[PBEsol] Ge1 Ni3 Se4 (space group I-42m, #121), (100) surface, film 13.4 angstroms in thickness: density of states within about 0.2 eV of the Fermi energy = 0.691 states/eV per atom
[HSE06] Au2 Ga1 Sc1 Zn2 (space group P-3m1, #164), (11-20) surface, film 6.7 angstroms in thickness: density of states within about 0.2 eV of the Fermi energy = 0.319 states/eV per atom
[r2SCAN+SOC] La3 N6 W2 (space group I4/mmm, #139), (101) surface, film 7.8 angstroms in thickness: density of states within about 0.2 eV of the Fermi energy = 0.263 states/eV per atom
[r2SCAN] VRh2Ga (space group P4/mmm), (110) surface, 3.9 Å film: density of states within about 0.2 eV of the Fermi energy = 1.097 states/eV per atom
[r2SCAN] Ba1 Rh2 Zn1 (space group R3m, #160), (11-20) surface, film 10.9 angstroms in thickness: density of states within about 0.2 eV of the Fermi energy = 1.038 states/eV per atom
[HSE06] As1 Cu1 O1 Th1 (space group P4/nmm, #129): density of states within about 0.2 eV of the Fermi energy = 0.018 states/eV per atom
[WC] Ge2 Ir1 Pt1 (space group P21/m, #11), (010) surface, film 3.7 angstroms in thickness: density of states within about 0.2 eV of the Fermi energy = 0.605 states/eV per atom
[HSE06] O8 Ti3 W1 (space group Immm, #71), (010) surface, film 9.8 angstroms in thickness: density of states within about 0.2 eV of the Fermi energy = 0.089 states/eV per atom, spin polarisation of the electronic states near the Fermi level = 78.27 %, largest local magnetic moment (spin contribution) = 0.569 μB
[HISS] As2 La1 Pd7 (space group I4/mmm, #139), (100) surface, film 8.3 angstroms in thickness: density of states within about 0.2 eV of the Fermi energy = 0.295 states/eV per atom
[r2SCAN+D3(BJ)] Hf5Te4 (space group I4/m), (101) surface, 10.5 Å film: density of states within about 0.2 eV of the Fermi energy = 0.591 states/eV per atom
[LDA] B4 Fe1 Hf1 (space group Cmmm, #65), (110) surface, film 11.1 angstroms in thickness: density of states within about 0.2 eV of the Fermi energy = 0.473 states/eV per atom
[HISS] Cu3AsTe4 (space group Pmn21), (010) surface, 14.3 Å film: density of states within about 0.2 eV of the Fermi energy = 0.380 states/eV per atom
[vdW-DF3-opt2] C4 Mo2 Nb1 Ti1 (space group C2/m, #12), (010) surface, film 7.7 angstroms in thickness: density of states within about 0.2 eV of the Fermi energy = 0.601 states/eV per atom
[r2SCAN+SOC] TaRu3Al2 (space group P4/mmm), (110) surface, 6.5 Å film (remark: doubtful): density of states within about 0.2 eV of the Fermi energy = 0.866 states/eV per atom
[r2SCAN] Ag2 Ca1 Ga1 S4 (space group I-42m, #121): density of states within about 0.2 eV of the Fermi energy = 0.288 states/eV per atom
[HSE06] Al3 Ca3 Ir1 Si2 (space group P-62m, #189), (10-10) surface, film 5.9 angstroms in thickness: density of states within about 0.2 eV of the Fermi energy = 0.871 states/eV per atom
[BEEF-vdW] Ga1 Ni2 Sc3 (space group P4/mmm, #123), (110) surface, film 9.0 angstroms in thickness: density of states within about 0.2 eV of the Fermi energy = 0.735 states/eV per atom
[WC] Cu1 Mg1 Pd2, (110) thin film, ca. 11 Å thick, outermost copper exchanged for aluminum: density of states within about 0.2 eV of the Fermi energy = 0.369 states/eV per atom
[HSE06] Mg4 Sc1 Se5 (space group I4/mmm, #139), (100) surface, film 7.7 angstroms in thickness: density of states within about 0.2 eV of the Fermi energy = 0.195 states/eV per atom
[rVV10] Pt2 S1 Se5 Ta1 (space group Cm, #8), two-dimensional (2D) nanosheet, 2-layer: density of states within about 0.2 eV of the Fermi energy = 0.547 states/eV per atom
[HSE06] In1 V2 (space group I4/mmm, #139), (110) surface, film 4.5 angstroms in thickness: density of states within about 0.2 eV of the Fermi energy = 0.725 states/eV per atom
[MS0] Fe2 Pr1 Si2 (space group I4/mmm, #139): density of states within about 0.2 eV of the Fermi energy = 0.692 states/eV per atom, spin polarisation of the electronic states near the Fermi level = -5.48 %, largest local magnetic moment (spin contribution) = 1.998 μB
[r2SCAN] MnNiN2 (space group I-42d): density of states within about 0.2 eV of the Fermi energy = 0.722 states/eV per atom
[HSE03] Ag1 Cu3, (110) thin film, t_film ≈ 8 Å, surface ∥ parent {100}_cubic, outermost Ag → In: density of states within about 0.2 eV of the Fermi energy = 0.314 states/eV per atom
[HISS] Cu8 Pd1 (space group I4/mmm, #139), (100) surface, film 11.5 angstroms in thickness (remark: doubtful): density of states within about 0.2 eV of the Fermi energy = 0.216 states/eV per atom
[LDA] Mo6 Ti1 (space group Fmmm, #69), (010) surface, film 11.1 angstroms in thickness: density of states within about 0.2 eV of the Fermi energy = 0.872 states/eV per atom
[rev-vdW-DF2] TaNbMoP3 (space group Amm2), (010) surface, 9.8 Å film (remark: doubtful: the cells may differ in a second way, such as a distortion that only some of them made, so their differences needn't come from the stated change): density of states within about 0.2 eV of the Fermi energy = 0.581 states/eV per atom
[PBEsol] B2 Ta2 W1 (space group P4/mbm, #127), (100) surface, film 18.2 angstroms in thickness: density of states within about 0.2 eV of the Fermi energy = 0.380 states/eV per atom
[r2SCAN] B1 C3 Sc3 (space group P4/mmm, #123): density of states within about 0.2 eV of the Fermi energy = 0.262 states/eV per atom
[r2SCAN+SOC] Au5 La4 Y1 (space group P4/mmm, #123), (101) surface, film 14.4 angstroms in thickness: density of states within about 0.2 eV of the Fermi energy = 0.740 states/eV per atom
[rMS-RPBEl] As1 Cu1 Hf1 Si1 (space group P4/nmm, #129), (100) surface, film 5.4 angstroms in thickness: density of states within about 0.2 eV of the Fermi energy = 0.682 states/eV per atom
[r2SCAN] Cu4 Pd5 (space group I4/mmm, #139), (110) surface, film 5.7 angstroms in thickness: density of states within about 0.2 eV of the Fermi energy = 0.825 states/eV per atom